First-principles data

Be3SrP3 (Pm-3n, cubic), element: Sr by a learned potential, harmonic, on a structure that the potential relaxed and DFT didn't → lowest optical phonon at Γ (negative if imaginary) by a learned potential 64 cm⁻¹, highest phonon at Γ without the LO shift by a learned potential 644 cm⁻¹, lowest phonon among the waves that double the cell (negative if imaginary) by a learned potential 57 cm⁻¹, most imaginary phonon (negative, or 0 if there is none) by a learned potential -103 cm⁻¹, top of the phonon spectrum by a learned potential 644 cm⁻¹
PI3 (P31m) by rev-vdW-DF2 → volume 44 Å³ per atom
AgWSbO6 (Ima2) by DFT (r2SCAN) → energy of formation -1.6 eV per atom
GaScS2 (R-3m, rhombohedral) by DFT (r2SCAN) → energy of formation -1.4 eV per atom
GeTeS (I2_12_12_1, orthorhombic) by r²SCAN, of the electrons alone, at long wavelengths → birefringence 0.127, refractive index 2.780
TmPb2SbO6 (R-3, rhombohedral) by DFT (r2SCAN) → volume 14 Å³ per atom
CuRhLiSb (F-43m, cubic) by r²SCAN+rVV10 → net moment 0.0 μB per atom
Cs2PoSeS (Imm2, orthorhombic) by hybrid DFT (HSE06) → calculated band gap 1.2 eV
PbGeO3 (Pm-3m, cubic) by hybrid DFT (HSE06) → energy of formation -1.3 eV per atom
KNaCl2 (Imma) by hybrid DFT (HSE06) → calculated least direct gap 6.35 eV
Cd2PdCa (Cmcm, orthorhombic) by linear response in PBEsol → electron-phonon coupling λ 0.33
Be2CaCl6 (C2/c, monoclinic) by r²SCAN+rVV10 → static permittivity 5
WSe2 (P63/mmc) by HSE06+D3 → calculated least direct gap 2.12 eV, density 9.99 g/cm³, energy above competing phases -637 meV/atom [measured: smallest direct gap 1.78 eV (2H, single crystal, 117 K, A exciton series limit, n = 2 to 5, thickness above 200 nm, exciton absorption series), density 9.32 g/cm³]
ScLu3S2Br4 (P3m1, trigonal) by r²SCAN+rVV10, from the optical spectrum → plasma energy of the free electrons 2.44 eV
Cs2InCrI6 (Fm-3m) by DFT (r2SCAN) → energy of formation -1.1 eV per atom
PtPd2H2 (C222_1, orthorhombic) by DFT-PBEsol → net moment 0.0 μB per atom